Simulation summary

We ran DFT-PBE on Au3Dy2In2Pt in Pn-3m and found that its bulk modulus is 99 GPa.

We ran DFT-r2SCAN on Al3Ni2Y in Cmcm and found that its bulk modulus is 112 GPa.